First-principles data

| Formula | Space group | Functional | Energy of mixing from NbPSe and NbPS in the Immm structure [meV/atom] |
|---|---|---|---|
| Nb4P4SeS3 | C2 | PBEsol | 7.732 |